First-principles data

Calculations on AlN in P-6m2 with WC yield an energy relative to wurtzite of 765.1 meV per atom.
Calculations on zincblende AlSb with WC (remark: doubtful: it includes the strain energy of another functional's geometry) yield an energy relative to wurtzite of -5.49 meV per atom.
With bond-order (force field), we obtain for cubic ZnTe an energy relative to wurtzite of -0.27 meV per atom.
With DFT-LDA, we obtain for rock-salt CdS in Fm-3m an energy relative to wurtzite of 73.18 meV per atom.
Calculations on δ-WN with PET-OMat-S (machine-learned potential) yield an energy relative to wurtzite of -36.91 meV per atom.
Calculations on zincblende BP with PET-OMat-S (machine-learned potential) yield an energy relative to wurtzite of -14.49 meV per atom.
Calculations on GaN in P63/mmc with PET-MAD-S 1.6 (machine-learned potential) yield an energy relative to wurtzite of 619.3 meV per atom.
Calculations on BeSe in P4_2/mnm, no. 136 with MACE-MPA-0 (machine-learned potential) yield an energy relative to wurtzite of 39.46 meV per atom.
With r2SCAN meta-GGA, we obtain for SOD-MgO an energy relative to wurtzite of 85.62 meV per atom.
Calculations on cubic CdTe with RPBE+D3 (remark: doubtful: it includes the strain energy of another functional's geometry) yield an energy relative to wurtzite of 0.52 meV per atom.
Calculations on InN in P6_3/mmc, no. 194 with GFN1-xTB (tight binding) yield an energy relative to wurtzite of 362.1 meV per atom.
With SCAN, we obtain for body-centered tetragonal ZnO (remark: doubtful: it includes the strain energy of another functional's geometry) an energy relative to wurtzite of 34.26 meV per atom.
Calculations on GaP in P6_3/mmc, no. 194 with PET-MAD-S 1.6 (machine-learned potential) yield an energy relative to wurtzite of 527.6 meV per atom.
Calculations on zincblende Si0.5Ge0.5 with GFN1-xTB (tight binding) yield an energy relative to wurtzite of -12.77 meV per atom.